rev-vdW-DF2//r2SCAN+rVV10 run on Si(111), with one Cl on each top Si atom, etch step F(g) → F (on its neighbour Si), with the surface's Si-Si parted (the first reaction of F• near the Si-Si back bond of (*Si)2SiCl2; once the site has reacted with 1 Cl2), 1.15 nm² cell (remark: r2SCAN+rVV10 missed its lab check on barriers; a barrierless path may exist; an adsorbed atom starts beneath the surface; another bond may react more easily; includes the strain of a crowded layer; its electronic state is in doubt; semilocal DFT tends to lower or remove radicals' barriers; the etchant has already bound at the start; the saddle covers only part of the step; the saddle may be that of another motion) finished: reverse barrier = 1.03 eV
DFT (r2SCAN) run on amorphous InGaZnO4 cooled from the melt at 270 K/ps, In atom (bonded to 5 O at 2.04 to 2.24 Å) (the lower in coupling of 2 such), defect-free, quenched sample 3 (remark: such values missed their lab check, which had only other elements; a learned potential made the glass) finished: quadrupole coupling C_Q of ¹¹⁵In = -234 MHz, field-gradient asymmetry η = 0.67
r2SCAN on HSE06 geometries run on β-silicon carbide, V_C, 3C polytype, charge +1, spin 1/2, about Cs symmetry, nucleus: Si with 4 C at 1.88 to 1.89 Å, 5.44 Å from the atom with the most spin, mean of 4 alike (remark: the isotropic part lacks core polarization) finished: isotropic ²⁹Si hyperfine coupling a = -10.8 MHz, axial ²⁹Si hyperfine coupling b (A∥ = a + 2b) = -1.29 MHz
r2SCAN+rVV10 run on COF2 adsorbed on α-cristobalite SiO2(101) with 4.9 single silanols per nm², coverage 0.61 per nm², intact (remark: this method missed its lab check; at best metastable, as a reacted form is lower in r2SCAN+rVV10) finished: adsorption energy (negative if bound) = -0.47 eV
hybrid DFT (HSE06) run on monoclinic zirconium dioxide (P2_1/c, monoclinic), Cl_O, charge +2, spin 1/2, on the O site with 3 Zr at a mean 2.09 Å, about C1 symmetry, nucleus: O with 3 Zr at 2.05 to 2.18 Å, 2.62 Å from the atom with the most spin (remark: this charge is never the stable one) finished: net p spin on the atom (in its PAW sphere) = 0.053 electrons
PBEsol + Landauer transport run on body-centred cubic Mo(110) / N / body-centred cubic Mo(110) stack with N at 12.5 × 10¹⁴ cm⁻², listed from the bottom up, close-packed rows parallel (remark: the same calculation in r2SCAN missed its lab check on sharp joins of pure metals; an idealized interface) finished: specific resistance = 1.18 fΩ m², mean electron reflection probability = 58.5 %, Landauer conductance per area = 0.4958 ×10¹⁵ S/m²
r2SCAN on r2SCAN+rVV10 geometries run on hydrogenated amorphous silicon nitride (a-SiN:H, 20 at.% H, Si44N62H26 supercell), one triplet O2 molecule, at one cell's lowest site, centred 2.2 Å from the nearest atom of the undisturbed glass, closest contact O to H 2.39 Å (remark: not checked against measurements; the glass is a bond-switching model; the search can miss sites where the gas takes an electron or reacts) finished: solution energy (from the free gas, negative if bound) = 0.21 eV
rev-vdW-DF2 run on Ru(Me-amd)(CO) adsorbed on Ru(10-11), Me-amd: N,N'-dimethylacetamidinate (remark: close to its periodic image, so may depend on the cell's size) finished: net Bader charge on the adsorbate = -1.08 e, work function change on adsorption (one adsorbate per 0.93 nm²) = -1.10 eV, highest harmonic wavenumber of the adsorbate = 3070 cm-1
ωB97M-V//ωB97X-D3(BJ) run on gas-phase dissociative ionization e⁻ + GeCl(NMe2) → GeCl⁺ + NMe2 + 2 e⁻ (remark: not checked against measurements) finished: thermochemical threshold energy at 0 K = 10.59 eV
RPBE//rev-vdW-DF2 run on surface reaction cyclo[C(CH2CH3)(O)CHCHCHCH](ads) → EtCp(ads) + O(ads) on Rh(111) (remark: not checked against measurements) finished: reaction energy (each species adsorbed separately) = -0.77 eV
ωB97M-V//ωB97X-D3(BJ) run on gas-phase ion-pair formation e⁻ + La(iPrCp) → La⁺ + iPrCp⁻ + e⁻ (remark: not checked against measurements; a ground state's spin is unsure; spin-contaminated; an atom's spin-orbit lowering may be too small) finished: thermochemical threshold energy at 0 K = 7.81 eV
B3LYP-D4/C-PCM run on the third transition state in the aqueous cleavage of the Si-N bond of Si(NH2)2-NH in the ring Si(NH2)2NH(SiH2NH)2 (a cluster model of silicon nitride) by HF, 3 further explicit waters, etchant at 1 mol/L, associative path; at this point: H transfer finished: Si-N distance (bond to the leaving group) = 1.739 Å, magnitude of the imaginary frequency = 789 cm-1
RPBE run on Cl-doped Σ7(111) twist grain boundary in fcc Cu, one solute atom per 1.16 nm² (remark: only its sign in r2SCAN was checked against measurements) finished: Rice-Wang change in the work of separation per solute atom (negative if embrittling) (solute at its most stable site on either fracture surface) = -2.93 eV
optB88-vdW//rev-vdW-DF2 run on reaction Rh(CH3C(O)CC(CH3)O)(acac)* → Rh(acac)* + CH3C(O)CC(CH3)O* on Al/Rh-terminated RhAl(110), acac: acetylacetonate (remark: this method puts whole depositions too far uphill) finished: reaction energy (each species adsorbed separately) = -0.25 eV
a collision-limit estimate on r2SCAN-D4//PBE0-D3(BJ) run on the gas-phase reaction AlI3 → AlI2 + I (remark: not checked against measurements) finished: log10 of an upper bound on the high-pressure rate constant in s⁻¹ (200 °C) = -17.0, log10 of an upper bound on the high-pressure rate constant in s⁻¹ (300 °C) = -11.1, log10 of an upper bound on the high-pressure rate constant in s⁻¹ (400 °C) = -6.9
r2SCAN+rVV10 run on dicobalt hexacarbonyl tert-butylacetylene adsorbed on hydroxylated monoclinic HfO2(-111), with 2.3 terminal OH and 2.3 bridging OH per nm², coverage 0.76 per nm², intact (remark: not checked against measurements) finished: adsorption energy (negative if bound) = -1.26 eV